Calculated properties

orthorhombic NbV3O8 (space group Cmmm, no. 65), under +2.25% shear between [001] and [100] / SCAN / total magnetic moment per atom: 0.3 μ_B/atom
Co2SeS (space group P-6m2) / PBEsol / minimum optical phonon frequency ω_min at the Γ point (imaginary modes negative): 91.92 cm⁻¹
orthorhombic Pd2NiGa (space group Pmm2, no. 25) / PBEsol / volume: 13 Å³ per atom
rhombohedral TlInNP (space group R3m, no. 160), at a pressure of 3 GPa / PBEsol / volume: 20 Å³ per atom